With r2SCAN, we obtain for P_Si at the C core of the vacancy-type Frank partial in SiC (silicon carbide) (space group P6_3mc) (4H polytype, Burgers vector 1/4[0001], line along ⟨11-20⟩, fault plane (0001), lowest core structure found, one defect per 12.3 Å of line) (remark: this method missed its lab check in Si) a binding energy to the dislocation (positive if they attract, Fermi level 0.57 eV above the valence band) of 0.62 eV and a binding energy to the dislocation (positive if they attract, Fermi level 1.74 eV above the valence band) of 0.62 eV.